DFT results

Formula  Space group  Method  Bulk resistivity at room temperature [uOhm cm]
Sc$_{3}$AlO  Cmmm, No. 65  PBEsol  40
TiTaWAg  P4mm, No. 99  PBEsol  32
BaRu$_{2}$AsP  I4mm, No. 107  r2SCAN  27
Ta$_{2}$WSi$_{6}$  C222, No. 21  PBEsol  40